Calculated properties

When an In atom (bonded to 5 O at 2.07 to 2.32 Å) (the higher in coupling of 2 such) in amorphous In-Ga oxide (In:Ga = 3:1) (defect-free, quenched sample 4) is calculated with r²SCAN with semicore states (remark: such values missed their lab check, which had only other elements; a learned potential made the glass), the ¹¹⁵In quadrupolar coupling constant C_Q is 440 MHz.
We ran r²SCAN on HSE06 geometries on Ni_i in baddeleyite-type hafnium oxide (charge -1, spin 1/2, about C1 symmetry, nucleus: Hf with 7 O at 2.10 to 2.26 Å and 1 Ni at 2.71 Å, 2.71 Å from the atom with the most spin) (remark: this charge is never the stable one) and found that its ∫(ρ↑ − ρ↓) dV over the atom's Voronoi cell is 0.029 electrons.
We ran r²SCAN with HSE06 band edges on interstitial Cl in Si2CN4 (space group Aea2) (remark: a lower state may be missing) and found that its zero-phonon energy for electron capture at a centre of charge 0 is 3.89 eV, its structural relaxation energy after a defect of charge 0 captures an electron is 1.24 eV, its mean phonon energy ħω for electron capture at q = 0 is 71 meV, its classical activation energy for non-radiative electron capture by a centre of charge 0 is 1.43 eV and its PL FWHM (300 K, electron capture, initial charge 0) is 0.74 eV.
When the Mg_Al-V_O associate in alpha-alumina (charge +1, atom: O with 3 Al at 1.80 to 1.95 Å and 1 Mg at 1.91 Å, 1.9 Å from the defect) is calculated with HSE06 ΔSCF on r²SCAN geometries (remark: such values missed their lab check), the O 1s core-level shift (CLS) referenced to the ideal bulk crystal is -0.16 eV.
When gaseous SeF2 (name: selenium difluoride) is calculated with ωB97M-V//ωB97X-D3(BJ) (remark: not checked against measurements), the vertical ionization energy is 10.00 eV, the adiabatic IE is 9.83 eV, the EA_vert is 0.17 eV and the vertical detachment energy of the anion is 3.33 eV.
When one NH3 molecule in amorphous SiO2 of low density is calculated with transition-state theory on rev-vdW-DF2 on r²SCAN+rVV10 geometries (remark: not checked against measurements; the glass is a bond-switching model; may hold only below about 10^2 Pa; uncertain by an order of magnitude or more; a real film may be far more permeable; in some cells the top is approximate, as no saddle converged, or what the saddle joins is unconfirmed, or a lower path may be missing, or one of the path's saddles is unconfirmed, so the barrier may be too low), the log₁₀[P/(mol m⁻¹ s⁻¹ Pa⁻¹)] for the dilute gas at 25 °C, 5-cell median is -14.4.
When the reaction Ru(EtCp)2 → C14H17Ru* + H* (by C-H scission; Ru(EtCp)2 = bis(ethylcyclopentadienyl)ruthenium) on bare WC(0001), ending in W (at a gas pressure of 10 Pa, in a 0.88 nm² simulation cell) is calculated with transition-state theory on optB88-vdW//r²SCAN+rVV10 (remark: r2SCAN+rVV10 missed its lab check on sticking probabilities; crowded by its periodic images; the adsorbed molecule has a nearly broken bond), the Arrhenius activation energy of the reaction from the adsorbed state at 250 °C is 0.44 eV and the log10 of the surface reaction rate constant relative to the adsorbed state, k in s⁻¹, T = 250 °C is 9.8.
When cyclo[CCH2CH2CHCHCH2CH2CH]* → cyclo[CCH2CHCHCHCH2CH2CH]* + H* on Si-terminated IrSi(011) (b < a < c) is calculated with rev-vdW-DF2 (remark: not checked against measurements), the reaction energy with each species adsorbed separately is 0.04 eV.